Simulation summary

Task: estimate the TASK result for ordered BiSb2O4Br0.5Cl0.5 in I4/mmm.
Answer: mh* (harmonic average over directions) 0.786 m_e

Q: What does vdW-DF give for ScSF in Pmmn (remark: doubtful)?
A: The mh* (harmonic average over directions) is 0.619 m_e.

Task: estimate the r²SCAN+D3(BJ) result for HfSn3S6Se2 in P3m1.
Answer: mh* (harmonic average over directions) 0.553 m_e

Q: What does r²SCAN+D3(BJ) give for Ba2SrS3 in P-3m1?
A: The mh* (harmonic average over directions) is 0.589 m_e.

Task: estimate the LDA (VWN) result for Na2InBiCl6 in R3.
Answer: mh* (harmonic average over directions) 1.811 m_e

Task: estimate the BEEF-vdW result for NaIn3As2S2 in P-4m2 (remark: doubtful: the gap is so narrow that the bands may be inverted).
Answer: mh* (harmonic average over directions) 0.109 m_e

Q: What does r²SCAN+rVV10 give for Sr4Sn3O10 in I4/mmm (under biaxial strain of +1.6% in the (100) plane)?
A: The mh* (harmonic average over directions) is 1.300 m_e.

Task: estimate the vdW-DF-cx result for nitrogen in P-1 (remark: doubtful).
Answer: mh* (harmonic average over directions) 5.385 m_e

Q: What does r²SCAN give for ordered CoPSe0.75S0.25 in R3 (keeping the Rh4P4Se3S lattice)?
A: The mh* (harmonic average over directions) is 0.466 m_e.

Q: What does optB88-vdW give for CdAlF5 in Immm (remark: doubtful)?
A: The mh* (harmonic average over directions) is 4.092 m_e.

Q: What does mTASK give for lithium scandate in R-3m?
A: The mh* (harmonic average over directions) is 1.230 m_e.

Task: estimate the GGA-PBEsol result for Cs2HI in P4/mbm (under biaxial strain of +0.5% in the (001) plane).
Answer: mh* (harmonic average over directions) 2.872 m_e, strain energy per atom 0.103 meV/atom and average in-plane stress (σxx + σyy)/2 (tensile > 0) 0.114 GPa

Task: estimate the rev-vdW-DF2 result for SeOH2 in Pca2_1 (at 3 GPa) (remark: doubtful).
Answer: mh* (harmonic average over directions) 1.419 m_e

Q: What does EV93 give for ordered Hf0.25Zr0.75S0.75Se1.25 in Cm?
A: The mh* (harmonic average over directions) is 0.316 m_e.

Q: What does DFT-LDA give for ordered InSe0.5S0.5 in P-6m2 (under biaxial strain of +1% in the (0001) plane) (remark: doubtful: the gap is so narrow that the bands may be inverted)?
A: The mh* (harmonic average over directions) is 0.096 m_e.

Q: What does r²SCAN+D3(BJ) give for ordered In0.75Ga0.25Te0.25Se0.5S0.25 in P1?
A: The mh* (harmonic average over directions) is 0.277 m_e and the total energy with respect to the Pm-ordered phase is 10.76 meV/atom.

Task: estimate the AM05 result for Ba2SrCaP2O in Cmme.
Answer: mh* (harmonic average over directions) 0.268 m_e and total energy with respect to the Immm-ordered phase -7.635 meV/atom

Q: What does r²SCAN+rVV10 give for NaCaLuH6 in P-6 (under biaxial strain of +0.8% in the (11-20) plane) (remark: doubtful)?
A: The mh* (harmonic average over directions) is 1.393 m_e.

Task: estimate the optB88-vdW result for ordered Cs0.5Na0.5Br in P4/nmm (under biaxial strain of +1.5% in the (001) plane, other dimensions fixed) (remark: doubtful).
Answer: mh* (harmonic average over directions) 1.415 m_e

Task: estimate the TPSS result for Li14P2N6O3 in P-3.
Answer: mh* (harmonic average over directions) 2.346 m_e

Task: estimate the v2-sregTM result for C3H12AlN in R3m (+3.6% biaxial strain in the (11-20) plane, other dimensions held) (remark: doubtful).
Answer: mh* (harmonic average over directions) 3.858 m_e

Q: What does r²SCAN give for La2Hf2O5Se2 in I4/mmm (under biaxial strain of -0.75% in the (001) plane)?
A: The mh* (harmonic average over directions) is 0.580 m_e, the strain energy per atom is 1.474 meV/atom and the average in-plane stress (σxx + σyy)/2 (tensile > 0) is -1.630 GPa.

Task: estimate the HSE result for V2OH2F2 in C2/c (+3.6% shear strain between [010] and [001]) (remark: doubtful).
Answer: mh* (harmonic average over directions) 4.404 m_e

Q: What does r²SCAN give for ordered In0.2Ga0.8Sb in Cm (remark: doubtful: the gap is so narrow that the bands may be inverted)?
A: The mh* (harmonic average over directions) is 0.045 m_e.

Q: What does WC give for SrMgTi2N4 in P4mm?
A: The mh* (harmonic average over directions) is 0.356 m_e.

Q: What does GGA-PBEsol give for BaLa2PbO6 in R-3?
A: The mh* (harmonic average over directions) is 1.056 m_e and the median optical excitation energy is 7.070 eV.

Task: estimate the r²SCAN result for Al2SiO5 in Cmcm (keeping the Al2TiO5 lattice).
Answer: mh* (harmonic average over directions) 1.901 m_e

Task: estimate the r²SCAN result for C7H11NO5 in P-1 (-2% [010] uniaxial strain) (remark: doubtful).
Answer: mh* (harmonic average over directions) 5.792 m_e

Q: What does MGGAC give for C5H8N4O4 in Cc (at 4 GPa)?
A: The mh* (harmonic average over directions) is 2.649 m_e.

Task: estimate the HSE06+D3 result for C5H9NO3S in P1 (remark: doubtful).
Answer: mh* (harmonic average over directions) 3.113 m_e

Task: estimate the TASK result for C6H4IN3 in Fdd2.
Answer: mh* (harmonic average over directions) 1.955 m_e

Task: estimate the r²SCAN result for LiHfRhGe in F-43m.
Answer: mh* (harmonic average over directions) 0.547 m_e, Voigt–Reuss–Hill shear modulus 69.87 GPa, Young's modulus (Voigt–Reuss–Hill average) 181.8 GPa, elastic stiffness constant C11 204.3 GPa and elastic stiffness constant C12 126.9 GPa